Crystal, Space group, Case, experiment, Method, Remark, Result
Zn2AuZr, "Cmcm, No. 63", (110) facet, -, DFT (r2SCAN), -, surface energy σ 1.23 J/m2
zinc-blende InP, F-43m, (311) surface, "InP (F-43m): surface energy = 0.86 J/m² ((110) face, fracture surface energy)", DFT (r2SCAN), may be polar, surface energy σ 0.90 J/m2
Y5Ni2Te2, Cmcm, "(021) surface, no spin", -, DFT (r2SCAN), -, work function 2.81 eV
Ni2CaSi2, "I4/mmm, No. 139", -, -, DFT (r2SCAN), -, bulk modulus K 114 GPa
Zn5Nb, "P4/mmm, No. 123", (001) facet, -, DFT (r2SCAN), -, surface energy σ 0.94 J/m2
alpha-V2Cu3O8, "P-1, No. 2", -, -, r²SCAN+U, -, computed Eg (direct) 1.83 eV
Zr3ScN, "Pm-3m, No. 221", -, -, DFT-PBEsol, -, ΔEf -0.79 eV/atom
Ca3Au5, P-62m, (11-20) surface, -, DFT (r2SCAN), -, surface energy σ 0.87 J/m2
ZnK2F4, "I4/mmm, No. 139", -, -, r²SCAN+rVV10, -, electron DOS mass 0.52 mₑ; valence-band DOS effective mass 3.11 mₑ; smallest vertical gap to the next band up among states near the conduction band edge 2.84 eV; lightest principal electron mass 0.52 mₑ; largest principal value of the conduction-band effective mass tensor 0.55 mₑ; absolute CBM offset between spin channels 0.00 eV
AlGaN2, "Pna21, No. 33", -, -, DFT (r2SCAN), -, volumetric mass density 4.76 g/cm3; signed distance to the hull of all other phases (positive above) 2 meV atom⁻¹; cohesive energy Ec 5.14 eV/atom
LiMg6GaO8, P4/mmm, -, -, DD-r²SCANH with spin-orbit coupling, -, computed energy band gap 6.23 eV
Ba3SiO5, "I4/mcm, No. 140", -, -, DFT (r2SCAN), -, surface V_O formation energy 5.82 eV
Mo3Al2O12, "Pbcn, No. 60", Mo-site Bi (Bi(Mo)), -, "the study of a defect (r²SCAN, against HSE06's band edges)", -, defect formation energy at mid-gap under the most favorable growth conditions 4.98 eV
Si(CN2)2, Pn-3m, (221) surface, -, r²SCAN+rVV10, may be polar, surface energy σ 1.32 J/m2
CaIrF6, R-3, (11-26) surface, -, DFT (r2SCAN), -, surface energy σ 0.48 J/m2
CaPdZn, Pnma, (010) surface, -, "RPA, on RPBE's structures", -, RPA adsorption energy of H -0.35 eV